Simulation summary

[vdW-DF-C09] intermetallic MgLa₉Sn₂ (P4/mmm, No. 123), neutral La self-interstitial (Laᵢ), periodic cell with 24 atoms: near-Fermi-level density of states (DOS, window half-width ≈ 0.4 eV) = 1.149 states/eV per atom
[HSE06 hybrid DFT] (100)-oriented intermetallic FePt₃Ga surface (C2/c, No. 15), film 6.5 angstroms in thickness (remark: doubtful: it includes the strain energy of another functional's geometry): γ_surf = 1.5 J/m^2